Computed values

| Crystal | Space group | System | Method | Remark | Relative energy vs. the P-3m1 polymorph [meV per atom] |
|---|---|---|---|---|---|
| Ag3In2 | Fddd | - | SevenNet-0 (machine-learned potential) | - | 4.36 |
| nickel dioxide | I4_1/amd | - | SevenNet-0 (machine-learned potential) | doubtful: it includes the strain energy of another functional's geometry | 214.6 |
| B3 magnesium telluride | - | - | RPA@r2SCAN | - | -75.21 |
| Se2Sn3Te | P-3m1 | initial symmetry P3m1 | HSE | doubtful: it includes the strain energy of another functional's geometry | 0.01 |